DFT results

1. Ru(0001), with a full layer of H in fcc hollows, reaction Hf(MeCp)2Me(OMe) → C14H19HfO* + H* (by C-H scission; Hf(MeCp)2Me(OMe) = methoxo(methyl)bis(methylcyclopentadienyl)hafnium), 1.01 nm² cell, gas at 10 Pa: transition-state theory on rev-vdW-DF2//r2SCAN+rVV10 (remark: this method missed its lab check on sticking probabilities; another reaction may be faster) log10 of the reverse rate constant in s⁻¹ (250 °C) 10.3, log10 of the reaction probability per collision (250 °C) -13.7
2. amorphous HfO<sub>2</sub> film surface with an areal OH density of 6.7/nm², (cyclopentadienyl)tris(dimethylamido)hafnium adsorbed on a full inhibitor layer of 1-octanethiol (bound by OctSH + OH* → C8H17S* + H2O; 4.2 per nm²), simulation cell cross-section 1.19 nm²: r2SCAN+rVV10 (remark: one patch of a glass that a learned potential made) shortest distance from the molecule's Hf to an inhibitor's H 3.22 Å, height of the precursor's Hf above the undisturbed layer's top heavy atom 2.1 Å, net Bader charge of the adsorbed molecule 0.01 e
3. clean tungsten (110) surface, reaction [C2H5O]* + HfI4 → I* + [C2H5O]HfI3 at a full inhibitor layer of ethanol (bound by EtOH → C2H5O* + ½ H2; 6.7 per nm²), simulation cell cross-section 1.48 nm²: rev-vdW-DF2//r2SCAN+rVV10 (remark: not checked against measurements; a lower path may exist; from a constrained structure, not a true saddle; the top may be a constrained point on the way into the layer) transition-state energy (relative to the separated reactants) 0.65 eV
4. clean copper (111) surface, reaction [C6H6N]* + SiH3(NSi2H6) → NSi2H6* + [C6H6N]SiH3 at a full inhibitor layer of aniline (bound by aniline → C6H6N* + ½ H2; 5.4 per nm²), 1.48 nm² slab cell, gas phase at 10 Pa: transition-state theory on optB88-vdW//r2SCAN+rVV10 (remark: not checked against measurements; a surface atom is drawn up, over an unknown barrier; an inhibitor lifts off the surface, over an unknown barrier; from a constrained structure, not a true saddle; with estimated vibrations) Arrhenius activation energy of the reaction from the adsorbed state (250 °C) 2.30 eV, log10 of the rate constant of the reaction from the adsorbed state in s⁻¹ (250 °C) -12.2, log10 of the reaction probability per collision (250 °C) -24.6
5. clean TiN(100), reaction SiMe2(nOct)(NMe2) → C12H28NSi* + H* (by C-H scission, on the surface's metal atoms; SiMe2(nOct)(NMe2) = (dimethylamino)dimethyl(octyl)silane), simulation cell cross-section 1.78 nm²: r2SCAN+rVV10 (remark: this method missed its lab check on barriers; crowded by its periodic images) activation barrier (from the adsorbed state) 1.82 eV, transition-state energy (relative to the separated reactants) -0.07 eV
6. clean molybdenum (110) surface, reaction [C6H13S]* + MoCl5 → Cl* + [C6H13S]MoCl4* at a full inhibitor layer of hexanethiol (bound by HexSH → C6H13S* + ½ H2; 5.9 per nm²), 1.54 nm² slab cell, gas phase at 10 Pa: transition-state theory on optB88-vdW//r2SCAN+rVV10 (remark: not checked against measurements; each molecule is taken to wait as the bound ion; from a constrained structure, not a true saddle; the adsorbed precursor is ionized, so this holds only at about one per cell; the product can fall back, so it assumes a further step that takes 1 s; the top may be a constrained point on the way into the layer; with estimated vibrations) log10 of the net rate per site in s⁻¹, ignoring competing reactions (250 °C) -15.7, log10 of the net rate per site in s⁻¹, ignoring competing reactions (400 °C) -12.4, log10 of the net rate per site in s⁻¹, ignoring competing reactions (550 °C) -10.9
7. Si(100)-2×1 fully covered by H–Si–Si–OH dimers with the same orientation along the row, methoxo(methyl)bis(methylcyclopentadienyl)hafnium adsorbed, simulation cell cross-section 1.18 nm²: rev-vdW-DF2//r2SCAN+rVV10 (remark: not checked against measurements) molecular adsorption energy (negative if bound) -0.96 eV
8. α-cristobalite SiO2(101) with 4.9 single silanols per nm², reaction O-H* + HfCl4 → O-HfCl3* + HCl at a full inhibitor layer of (dimethylamino)trimethylsilane (bound by SiMe3(NMe2) + H* → SiC3H9* + C2H7N; 2.5 per nm²), less one molecule per cell,, 1.63 nm² cell, gas at 10 Pa: transition-state theory on r2SCAN+rVV10 (remark: not checked against measurements; from a constrained structure, not a true saddle; with estimated vibrations) Arrhenius activation energy of the reaction from the adsorbed state (250 °C) 0.60 eV, log10 of the prefactor of the reaction from the adsorbed state in s⁻¹ (250 °C) 13.1, log10 of the rate constant of the reaction from the adsorbed state in s⁻¹ (250 °C) 7.4, log10 of the reaction probability per collision (250 °C) -0.3
9. bare cubic TaN(100), distorted, reaction Mo(cht)(CO)3 → MoC10H8O3* (in which its C bonds to the surface's N; Mo(cht)(CO)3 = tricarbonyl(cycloheptatriene)molybdenum), 1.54 nm² cell: r2SCAN+rVV10 (remark: this method missed its lab check on barriers; a structure isn't fully relaxed; its electronic state is in doubt; the adsorbed molecule has a nearly broken bond; the ideal slab's distortion is peculiar to this cell) activation barrier (from the adsorbed state) 1.68 eV
10. amorphous MoO3 with 4.1 OH per nm² (a model of molybdenum's native oxide), reaction [C2H5O]* + MoO2Cl2 → Cl* + [C2H5O]MoO2Cl at a full inhibitor layer of ethanol (bound by EtOH + OH* → C2H5O* + H2O; 3.4 per nm²), less one molecule per cell,, 1.46 nm² cell, gas at 10 Pa: transition-state theory on r2SCAN+rVV10 (remark: not checked against measurements; from a constrained structure, not a true saddle; one patch of a glass that a learned potential made; the constraint may raise the top; the products lie above the transition state; with estimated vibrations) Arrhenius activation energy of the reaction from the adsorbed state (400 °C) 0.37 eV, log10 of the prefactor of the reaction from the adsorbed state in s⁻¹ (400 °C) 13.2, log10 of the rate constant of the reaction from the adsorbed state in s⁻¹ (400 °C) 10.4, log10 of the reaction probability per collision (400 °C) -1.5